When Fe at the C position (Fe_C) in 3C-silicon carbide (charge state 0, optimized geometry with off-center Fe, similar to an interstitial-vacancy complex) is calculated with HSE06 (remark: from a small supercell, whose images affect the defect strongly), the on-site IFC of Fe (softest axis) is 13.6 eV/Å², the on-site force constant of Fe along the intermediate principal axis is 28.4 eV/Å² and the maximum principal value of the onsite force-constant tensor Φii of the iron atom is 28.4 eV/Å².